DFT results

a-InGaZnO4 at a low density of 4.75 g/cm³, hydroxyl's O at an O vacancy holding two H (charge +2); r²SCAN ΔSCF (remark: a learned potential made the glass; some sites include a lasting rearrangement of the glass); intersite spread in the chemical shift of the O 1s photoelectron binding energy (1σ, 8 sites): 0.27 eV